{"formula": "monoclinic hafnium dioxide", "case": "N_i, charge 0, spin 1/2, about C1 symmetry, nucleus: O with 3 Hf at 2.04 to 2.11 Å, 3.18 Å from the atom with the most spin", "xc": "r2SCAN on HSE06 geometries", "remark": "in a test radical the isotropic part was over 25% off the all-electron value", "isotropic part of the ¹⁷O hyperfine tensor [MHz]": -2.48, "¹⁷O axial hyperfine parameter b with A∥ = a + 2b [MHz]": -1.09}
{"formula": "α-quartz silicon(IV) oxide", "case": "B_Si–Cu_i complex, charge +1, spin 1/2, about C1 symmetry, nucleus: O with 2 Si at 1.65 to 1.66 Å, 2.44 Å from the atom with the most spin", "xc": "PBEsol on HSE06 geometries", "isotropic part of the ¹⁷O hyperfine tensor [MHz]": -23.9, "¹⁷O axial hyperfine parameter b with A∥ = a + 2b [MHz]": -9.33, "CQ(¹⁷O) [MHz]": -4.59, "N↑ − N↓ in the atom's Voronoi cell [electrons]": 0.054}